r2SCAN+D4 gives Rh2HgBi6 (R-3) a heat of formation of -0.11 eV atom⁻¹.
r2SCAN meta-GGA gives MoFeSr₂O₆ (I4/m, tetragonal) a heat of formation of -2.59 eV atom⁻¹.
GGA-PBE predicts that KOs2O6 (P63/mmc) has a heat of formation of -1.15 eV atom⁻¹.
r2SCAN meta-GGA predicts that AlMgLiF₆ (P-31c, trigonal) has a heat of formation of -3.69 eV atom⁻¹.
r2SCAN+rVV10 predicts that NbRbO₃ (P4/mbm, tetragonal) has a heat of formation of -2.76 eV atom⁻¹.
r2SCAN+U gives VCr₂AlO₆ (R3, rhombohedral) a heat of formation of -2.65 eV atom⁻¹.
GGA-PBE gives GaTaIr₂ (P6₃/mmc, hexagonal) a heat of formation of -0.50 eV atom⁻¹.
GGA-PBE predicts that AgHgF8 (P-1) has a heat of formation of -0.86 eV atom⁻¹.
r2SCAN meta-GGA predicts that In₃Cd₂Co₂Zr₄ (P2/m, monoclinic) has a heat of formation of -0.32 eV atom⁻¹.
optB88-vdW predicts that As₂Se₂S (Cmc2₁, orthorhombic) has a heat of formation of -0.11 eV atom⁻¹.
r2SCAN+rVV10 gives AuPtSe₃ (P2/m, monoclinic) a heat of formation of -0.27 eV atom⁻¹.
r2SCAN+rVV10 predicts that La₃SbSe₃ (Cc, monoclinic) has a heat of formation of -2.11 eV atom⁻¹.
r2SCAN+rVV10 predicts that TaTiC₂ (R-3m, rhombohedral) has a heat of formation of -0.93 eV atom⁻¹.
r2SCAN meta-GGA predicts that Sc3TiAs4 (P4/mmm) has a heat of formation of -1.42 eV atom⁻¹.
r2SCAN meta-GGA predicts that Al₂FeB₂ (Fmmm, orthorhombic) has a heat of formation of 0.19 eV atom⁻¹.
r2SCAN meta-GGA predicts that GaCaSi (P-6m2, hexagonal) has a heat of formation of -0.53 eV atom⁻¹.